Q: What does MEAM (force field) give for the (111) facet of palladium (Pd) (space group Fm-3m) (4.6 Å thin film)?
A: The surface energy σ is 1.43 J m-2.
As measured, Pd (fcc, Fm-3m) has a mean surface energy of 2.1 J/m².

Task: estimate the PBE result for Zn2Hg2Se2TeS (11-20) (space group R3m) (4.3 Å thin film).
Answer: surface energy σ 0.07 J m-2

Task: estimate the r2SCAN result for Cd5S3SeTe (11-20) (space group R3m) (8.5 Å thin film) (remark: doubtful: it includes the strain energy of another functional's geometry).
Answer: surface energy σ 0.33 J m-2

Task: estimate the MACE-MPA-0 (machine-learned potential) result for α-aluminum oxide (0001) (6.6 Å thin film).
Answer: surface energy σ 1.45 J m-2
As measured, Al2O3 (R-3c) has a mean surface energy of 1 J/m² (from equilibrium with liquid nickel, sessile drop).

Q: What does r2SCAN give for SnGe3Se2Te2 (010) (space group Cm) (10.3 Å thin film) (remark: doubtful: it includes the strain energy of another functional's geometry)?
A: The surface energy σ is 0.25 J m-2.

Task: estimate the PBE result for wurtzite mercuric telluride (10-10) (space group P6_3mc) (15.9 Å thin film) (remark: doubtful: it includes the strain energy of another functional's geometry).
Answer: surface energy σ 0.08 J m-2

Q: What does LDA give for the (001) facet of titania(B) (12.7 Å thin film)?
A: The surface energy σ is 0.85 J m-2.
Measurements on TiO2 (rutile, P42/mnm) find a mean surface energy of 2.2 J/m² (surface enthalpy).

Task: estimate the PBE result for Cu2LiP2 (100) (space group I4/mmm) (3.9 Å thin film).
Answer: surface energy σ 0.65 J m-2

Task: estimate the PBEsol result for face-centered cubic ruthenium metal (111) (6.6 Å thin film) (remark: doubtful: it includes the strain energy of another functional's geometry).
Answer: surface energy σ 2.64 J m-2

Q: What does PBEsol give for AlZnMn2 (110) (space group P4/mmm) (7.7 Å thin film)?
A: The surface energy σ is 2.06 J m-2.

Q: What does PET-OMAD-S (machine-learned potential) give for the (001) surface of karrooite (MgTi2O5) (space group Cmcm) (10.1 Å film)?
A: The surface energy σ is 1.27 J m-2.

Task: estimate the PBEsol result for the (100) surface of CoPd (space group Pmmn) (6.6 Å film).
Answer: surface energy σ 2.13 J m-2

Task: estimate the PET-OMat-S (machine-learned potential) result for pyrite-type ruthenium(IV) oxide (001) (7.2 Å thin film).
Answer: surface energy σ 1.45 J m-2

Task: estimate the PET-MAD-S 1.6 (machine-learned potential) result for GaInN2 (11-20) (space group P3m1) (8.3 Å thin film).
Answer: surface energy σ 1.42 J m-2

Q: What does MACE-MPA-0 (machine-learned potential) give for rock-salt tin antimonide (110) (17.2 Å thin film)?
A: The surface energy σ is 0.29 J m-2.

Q: What does AM05 give for the (11-20) surface of WAlN2 (space group P3m1) (5.9 Å film) (remark: doubtful: it includes the strain energy of another functional's geometry)?
A: The surface energy σ is 1.54 J m-2.

Task: estimate the PET-MAD-S 1.6 (machine-learned potential) result for the (110) surface of ScGa (space group Pm-3m) (14.2 Å film).
Answer: surface energy σ 1.17 J m-2

Task: estimate the PBEsol result for Ga2InAsSb2 (11-20) (space group P3m1) (6.5 Å thin film).
Answer: surface energy σ 0.57 J m-2

Task: estimate the PBE result for TiGeSi (110) (space group F222) (8.5 Å thin film).
Answer: surface energy σ 1.84 J m-2

Task: estimate the PBEsol result for B20 manganese monosilicide (001) (space group P2_13) (6.7 Å thin film).
Answer: surface energy σ 2.45 J m-2

Task: estimate the WC result for the (11-20) surface of GaInO3 (space group R3c) (10.5 Å film) (remark: doubtful: it includes the strain energy of another functional's geometry).
Answer: surface energy σ 1.34 J m-2

Task: estimate the PBE+D4 result for the (10-10) facet of silver hydrogen fluoride (AgHF2) (space group R-3m) (8.9 Å thin film) (remark: doubtful: it includes the strain energy of another functional's geometry).
Answer: surface energy σ 0.36 J m-2

Q: What does SevenNet-0+D3(BJ) (machine-learned potential) give for the (110) surface of GaAlN2 (space group P4/mmm) (8.3 Å film)?
A: The surface energy σ is 1.28 J m-2.

Q: What does vdW-DF give for the (100) surface of CoNi6 (space group C2/m) (5.0 Å film) (remark: doubtful: it includes the strain energy of another functional's geometry)?
A: The surface energy σ is 2.33 J m-2.

Task: estimate the PBE result for the (010) surface of alpha-ZrSi (space group Pnma) (5.7 Å film) (remark: doubtful: it includes the strain energy of another functional's geometry).
Answer: surface energy σ 1.80 J m-2

Q: What does PET-OMAD-S (machine-learned potential) give for TiZrSi4 (010) (space group Amm2) (9.0 Å thin film)?
A: The surface energy σ is 2.00 J m-2.

Task: estimate the PBEsol result for NiPtSi (100) (space group I-4m2) (3.9 Å thin film).
Answer: surface energy σ 1.82 J m-2

Task: estimate the RPBE result for the (010) facet of gallium niobate (GaNbO4) (space group Cmmm) (6.7 Å thin film) (remark: doubtful: it includes the strain energy of another functional's geometry).
Answer: surface energy σ -0.04 J m-2

Q: What does SevenNet-0 (machine-learned potential) give for the (010) surface of Ba2LaTaO6 (space group C2/m) (12.3 Å film)?
A: The surface energy σ is 0.90 J m-2.

Q: What does PET-OMat-S (machine-learned potential) give for the (010) surface of Sn2Si3CGe4 (space group Imm2) (6.0 Å film)?
A: The surface energy σ is 0.86 J m-2.

Q: What does r2SCAN give for the (010) surface of NaO2 (space group Pnnm) (5.6 Å film) (remark: doubtful: it includes the strain energy of another functional's geometry)?
A: The surface energy σ is 0.43 J m-2.

Task: estimate the PET-OMAD-S (machine-learned potential) result for MoSi2-type AlAu2 (110) (9.4 Å thin film).
Answer: surface energy σ 0.78 J m-2